Calculated properties

Within r2SCAN+rVV10, the (111̄) face of Cd₂Zn₂Te₃Se in #5 (Te termination above CdZn, from the bulk band edges) is found to have an E_vac − E_CBM of 4.17 eV.